the reaction CH3OH* → CH3* + OH* on Ru(10-15) precovered with 1.2 chd per nm² (1.69 nm² cell, chd: 1,3-cyclohexadiene) was studied in RPBE//rev-vdW-DF2 (remark: the clean surface was searched harder than the layer; the clean surface's cell may differ in width), where its energy of the transition state less that on the clean surface, both relative to the gas equals 0.45 eV.
SiH2CH3 adsorbed on Ru/Si-terminated CsCl-type RuSi(110) precovered with 8.2 CH3 per nm² (simulation cell of 0.97 nm² in the surface plane) was studied in optB88-vdW//rev-vdW-DF2 (remark: the same calculation in rev-vdW-DF2 missed its lab check on clean surfaces; the surface itself rearranges; the layer rearranges into a higher form than its reference, and a lower one may exist), where its formation energy (against CH4(g), SiH4(g) and H2(g)) equals -0.11 eV and its change in adsorption energy from the clean surface (positive if weaker) equals 0.93 eV.
Within ωB97X-D3(BJ), the transition state of the gas-phase protolysis Ti(CH3)2Cp2 + HI → Ti(CH3)Cp2I + CH4 (2-step reaction in the singlet state, step 1) is found to have a Ti-C distance (bond that the reaction breaks) of 2.21 Å, a Ti-C Mayer bond order (bond that the reaction breaks) of 0.89, a H-I distance (bond that the reaction breaks) of 1.80 Å, a H-I Mayer bond order (bond that the reaction breaks) of 0.68, a Ti-I distance (bond that the reaction forms) of 4.07 Å and a Ti-I Mayer bond order (bond that the reaction forms) of 0.12.
An O atom (neighbours Zn at 1.94 Å (which has 4 O), Zn at 1.94 Å (4 O), In at 2.06 Å (5 O)) in amorphous oxide of In and Zn in the atomic ratio 1:5 (sample 6, generated by quenching, no defect introduced, smeared by 1 eV, energy axis anchored to the peak position measured for ZnO) was studied in r2SCAN with half a core hole (remark: not checked against measurements; a learned potential made the glass), where its peak cross-section of the O K-edge absorption (the only peak) equals 1.18 Mb.
V solute in cubic platinum dialuminide (PtAl2) [#225] (rich limits from the elemental reference phases or the onset of spontaneous vacancy formation, neglecting secondary compound phases) was studied in r2SCAN meta-GGA (remark: this method missed its lab check), where its equilibrium activation energy of diffusion by Al vacancies, from its most stable site (Pt-rich) equals 2.10 eV and its equilibrium activation energy of diffusion by Al vacancies, from its most stable site (Al-rich) equals 3.55 eV.
Ga on Ge's site next to Ga on Ge's site in rutile GeO2 [P42/mnm] (charge 0, spin 1, about Cs symmetry, nucleus: Ga with 6 O at 1.87 to 2.08 Å, part of the defect, 2.04 Å from the atom with the most spin) was studied in DD-PBE0 on HSE06 geometries (remark: the isotropic part lacks core polarization), where its isotropic ⁶⁹Ga hyperfine coupling a equals -36.2 MHz and its axial ⁶⁹Ga hyperfine coupling b (A∥ = a + 2b) equals -0.79 MHz.
A pair made of a vanadium-for-Si substitution and a S-for-C substitution in 4H-silicon carbide (4H polytype, charge +2, spin 1/2, on the quasi-cubic site of C and the quasi-cubic site of Si, about Cs symmetry, nucleus: Si with 4 C at 1.86 to 1.93 Å, 2.67 Å from the atom with the most spin, mean of 2 alike) was studied in r2SCAN on HSE06 geometries, where its net spin on the atom (in its Voronoi cell) equals 0.014 electrons.
An O atom (bonded to 4 In; 3.26 Å from the defect) at an O vacancy (charge 0; the missing O was bonded to 4 In; nearest metals In at 2.0 Å, In at 2.2 Å, In at 2.5 Å, In at 2.5 Å and In at 3.4 Å) in amorphous form of In2O3 was studied in LAK on r2SCAN geometries (remark: such values missed their lab check; a learned potential made the glass; it may ionize in a larger cell), where its quadrupole coupling C_Q of ¹⁷O equals 2.00 MHz.
Within ωB97M-V/SMD//B3LYP-D4, the third transition state in the aqueous cleavage of the Hf-N bond of Hf(NH2)3-NHHf(NH2)3 (a cluster model of a nitrogen-rich nitride of Hf) by HF2⁻ (3 further explicit waters, etchant at 1 mol/L, a path on which the metal first binds the new group; at this point: Hf-F forms) is found to have a Hf-N Wiberg bond order (bond to the leaving group) of 0.53, an intrinsic atomic orbital charge on the central Hf of 1.63 e, an intrinsic atomic orbital charge on the leaving N of -0.96 e and a Hf-F Wiberg bond order (forming bond) of 0.08.
Within r2SCAN meta-GGA, vacancy-mediated Si diffusion in cubic zirconium carbide (ZrC) [#225] (on the Zr sublattice, in a pair with one Zr vacancy) (remark: not checked against measurements; a lower path may be missing; activation energies built on it missed their lab check) is found to have a migration barrier (in all three dimensions) of 4.66 eV and a top of the highest hop in which the guest moves (above the lowest guest-vacancy pair) of 2.97 eV.
Within r2SCAN meta-GGA, the point defect Ga(C) in cubic tantalum carbide (TaC) [#225] (rich limits from the elemental reference phases or the onset of spontaneous vacancy formation, neglecting secondary compound phases) (remark: not checked against measurements) is found to have a solution energy (Ta-rich, Ga from bulk Ga) of 4.02 eV and a solution energy (C-rich, Ga from bulk Ga) of 4.65 eV.
Within r2SCAN meta-GGA, vanadium interstitial in amorphous Ta4N (largest interstitial voids as initial sites, relaxed, arithmetic mean over sites) (remark: not checked against measurements; a learned potential made the glass) is found to have a solution energy (against bulk V) of -0.07 eV.